{"formula": "gas-phase ion-pair formation e⁻ + MgCl(NHMe) → Mg(NHMe)⁺ + Cl⁻ + e⁻", "xc": "CCSD(T)//ωB97X-D3(BJ)", "remark": "not checked against measurements", "thermochemical threshold at 0 K [eV]": 8.32}
{"formula": "reaction NH2* + NH* → NH3* + N* on Mo/N-terminated β-Mo2N(001)", "xc": "RPBE//rev-vdW-DF2", "remark": "not checked against measurements; the program warned about an electronic state", "reaction energy with each species adsorbed separately [eV]": 0.06}
{"formula": "cubic CoSi₂", "sg": "Fm3̄m, #225", "case": "substitutional boron impurity at the silicon site", "xc": "LAK + defect scattering theory", "remark": "not checked against measurements", "dilute-limit defect resistivity per at.% [μΩ cm per at.%]": 20.8}
{"formula": "alpha-Al₂O₃", "case": "substitutional zirconium impurity at the aluminum site next to a hydrogen interstitial, charge state -2, C3 symmetry", "xc": "PBEsol at r2SCAN's lattice", "length of the defect's H-Al bond [Å]": 1.649}